First-principles data

We ran HSE06@PBE on rhombohedral Li2GeWO6 (space group #148) (+3.6% (10-10) biaxial strain, out-of-plane dimension fixed) and found that its calculated minimum direct band gap is 4.227 eV.

When monoclinic H4CoO2BrCl (space group #8) (ferromagnetically ordered) is calculated with GGA-PBE, the atomic volume is 14.4 Å^3/atom.